Simulation summary

Compound	System	Method	Remark	Arrhenius activation energy of the reaction from the adsorbed state at 400 °C [eV]	Base-10 logarithm of the unimolecular rate constant from the adsorbed state in s⁻¹ at 400 °C	log10 of the forward turnover frequency in s⁻¹ at 400 °C, neglecting the reverse reaction
pristine (100) surface of TiN	reaction MoOCl4 → MoOCl3* + Cl* at a full inhibitor layer of acetylacetone (enol) (bound by Hacac → C5H7O2* + ½ H2; 3.4 per nm²), 1.78 nm² supercell, gas pressure 10 Pa	transition-state theory on optB88-vdW//r²SCAN+rVV10	not checked against measurements; each molecule is taken to wait as the bound ion; its electronic state is in doubt; the adsorbed precursor is ionized, so this holds only at about one per cell; with estimated vibrations	1.64	-1.4	-1.4